formula; symmetry; case; method; result
Zn2Hg2SSe2Te; Amm2, orthorhombic; cell parameters taken from Zn2Cd2SSe2Te; HSE06; calculated energy band gap 0.69 eV
ReF6 (rhenium hexafluoride); R-3, rhombohedral; -; vdW-DF2; magnetic moment 0.14 μB/atom
SnMgS2; R-3m, rhombohedral; 1.5 GPa; PBEsol; calculated energy band gap 0.29 eV
Ti2CoSi2; P4/mbm, tetragonal; -; HSE06; calculated energy band gap 0.00 eV